DFT results

Crystal  Space group  Functional  Volume [Å³ per atom]
Hf2MnInPb2  P4/mmm  DFT-r2SCAN  25